In16As16O (No. 6), without spin polarization
functional: r2SCAN meta-GGA
formation energy: -0.4 eV per atom